## MoCo2Pt (I4/mmm), at 2.5 GPa
DFT (PBEsol) results
density of states within about 0.4 eV of the Fermi level: 1.183 states/eV per atom
largest spin moment on one atom: 0.862 μB

## Ir₄PtNi intermetallic (#6)
DFT (PBEsol) results
density of states within about 0.4 eV of the Fermi level: 1.481 states/eV per atom
spin polarisation near the Fermi level: -1.59 %
largest spin moment on one atom: 0.182 μB